Calculated properties

K2PtSeS in C2/c
functional: PET-OMat-S (machine-learned potential)
aggregate shear-wave velocity V_S: 1.704 km s⁻¹
θ_D^el: 189.6 K

Ta2Pt in I4/mcm, #140
functional: r²SCAN+rVV10
cell volume per atom: 17.4 Å³ per atom